1. β-Si3N4(0001) with 6.0 NH2 and 6.0 NH per nm², reaction N-Hf(C5H5)(NMe2)2* + NH3 → N-Hf(C5H5)(NH2)(NMe2)* + HNMe2 (co-reactant's ligand exchange; following N-H* + HfCp(NMe2)3 → N-Hf(C5H5)(NMe2)2* + HNMe2; the grafted Hf is bonded to one NH of the surface), 1.50 nm² cell: transition-state theory on ωB97M-V//r²SCAN+rVV10 (remark: r2SCAN+rVV10 missed its lab check on barriers) log10 of the rate of crossing the barrier in s⁻¹ (from the gas at 1 Torr, per free site, 100 °C) -4.0, log10 of the rate of crossing the barrier in s⁻¹ (from the gas at 1 Torr, per free site, 200 °C) -2.7, log10 of the rate of crossing the barrier in s⁻¹ (from the gas at 1 Torr, per free site, 300 °C) -1.9, log10 of the rate of crossing the barrier in s⁻¹ (from the gas at 1 Torr, per free site, 400 °C) -1.2, log10 of the rate constant of crossing the barrier in s⁻¹ (from the adsorbed state, 100 °C) 1.9, log10 of the rate constant of crossing the barrier in s⁻¹ (from the adsorbed state, 200 °C) 3.9